First-principles data

We ran DFT-r2SCAN on YTi$_4$Co$_5$ (space group P4/mmm) and found that its worst-axis resistivity scaling figure of merit ρ$_0$ × λ is 21.9 ×10⁻¹⁶ Ω m² and its spin polarization P of the electric current is 66 %. We ran DFT-r2SCAN on MnNiRh$_{14}$ (space group P4/mmm) and found that its ω$_p$ is 5.45 eV, its rms electron group velocity at E$_F$ is 3.53 ×10⁵ m/s, its ρλ is 6.64 ×10⁻¹⁶ Ω m², its min. plasma freq. is 4.57 eV, its highest plasma frequency ω$_p$ in any direction is 5.83 eV and its ρλ product along the best axis is 5.97 ×10⁻¹⁶ Ω m².